| compound | space group | system | theory | remark | result |
|---|---|---|---|---|---|
| o-hafnium dioxide | Pca2<sub>1</sub> | tantalum substituting for hafnium (Ta<sub>Hf</sub>), most stable geometry for each charge state | HSE06 hybrid DFT | not checked against measurements | relaxation volume (charge -1, Fermi level at the valence band top) 1.4 Å³; relaxation volume (charge -1, Fermi level at the conduction band bottom) 0.0 Å³ |
| H<sub>2</sub>O<sub>2</sub>(ads) on a-InGaZnO<sub>4</sub>, OH site density 6.9 /nm² | - | molecularly adsorbed at 0.86 per nm² | r2SCAN+rVV10 | one small patch, and a learned potential made the glass; the surface is metastable, as it has a lower form | shortest bond from adsorbate O to surface Ga 2.32 Å; shortest hydrogen bond (O-H···O, from the adsorbate's H to the acceptor) 1.52 Å; largest change in O-H bond length on adsorption 0.058 Å; largest change in O-O bond length on adsorption 0.005 Å |
| the Al-rich antiphase boundary on (1 0 0) with displacement vector 1/2[1 -1 1] in CsCl-type IrAl | - | - | r2SCAN meta-GGA | - | excess volume per area (against the perfect crystal with as many atoms) -0.03 Å; shortest Al-Al distance 2.68 Å; shortest Al-Ir distance 2.51 Å; shortest Ir-Ir distance 2.99 Å |
| vapor-phase abstraction reaction of RhCl(PF3)2 with hydrogen atoms producing Rh(PF3)2 and HCl | - | - | ωB97X-D3(BJ) | - | transition-state entropy at 298 K and 1 bar (relative to the separated reactants, doublet path) -80.5 J/(mol K); zero-point contribution to the transition-state enthalpy (relative to the separated reactants, doublet path) 9.6 kJ/mol |